Computed values

Task: estimate the HSE06//r²SCAN+rVV10 result for the reaction O(surface) + H2S(g) → S(surface) + H2O(g) on S-substituted wurtzite ZnO(101̄0) (6.0 O per nm² replaced, starting from the bare surface) (1.34 nm^2 surface supercell) (remark: not checked against measurements).
Answer: avg. reaction energy, zero to current coverage -0.97 eV and avg. reaction energy, initial coverage 4.5 nm⁻², final coverage as stated -0.68 eV

Task: estimate the PBE0-D3(BJ)//ωB97X-D3(BJ) result for the gas-phase dissociative ionization e⁻ + ZnMe2(NH3) → ZnMe2⁺ + NH3 + 2 e⁻ (remark: not checked against measurements).
Answer: thermodynamic threshold (T = 0 K) 9.07 eV

Task: estimate the ωB97M-V//ωB97X-D3(BJ) result for the gas-phase dissociation SiH2(AsH3)⁺ (rearranged) → SiH2 + AsH3⁺ (remark: not checked against measurements).
Answer: ΔE_diss(0 K) 3.33 eV

Task: estimate the rev-vdW-DF2//r²SCAN+rVV10 result for Mo(C6H6)2 adsorbed on a full inhibitor layer of (dimethylamino)trimethylsilane (bound by SiMe3(NMe2) + H* → SiC3H9* + C2H7N; 2.7 per nm²) on amorphous Al₂O₃ with 7.2 OH/nm² (simulation cell cross-section 1.11 nm²) (remark: not checked against measurements; a structure isn't fully relaxed; one patch of a glass that a learned potential made; the slab has a lower form).
Answer: molecular ΔE_ads (negative for binding) -0.54 eV